Computed values

According to DFT-r2SCAN, Li2As (Fm-3m, no. 225) has a net spin moment of 0.0 Bohr magnetons per atom.
At the r2SCAN+rVV10 level, MgGaSe2Br (P-3m1, no. 164) shows a net spin moment of 0.0 Bohr magnetons per atom.
At the DFT-PBE level, dyscrasite (Ag3Sb) (Pmm2, no. 25) shows a net spin moment of 0.0 Bohr magnetons per atom.
At the DFT-r2SCAN level, RbReO4 (I41/amd, no. 141) shows a net spin moment of 0.0 Bohr magnetons per atom.
At the DFT-r2SCAN level, KPdI3 (P2/m, no. 10) shows a net spin moment of 0.0 Bohr magnetons per atom.
At the r2SCAN+U level, LiMnSbO4 (Imma, no. 74) shows a net spin moment of 0.0 Bohr magnetons per atom.
At the DFT-PBE level, Zr3Pd2Si3 (Cmcm, no. 63) shows a net spin moment of 0.0 Bohr magnetons per atom.
According to r2SCAN+U, Ca2FeO4 (P21/c, no. 14) has a net spin moment of 0.0 Bohr magnetons per atom.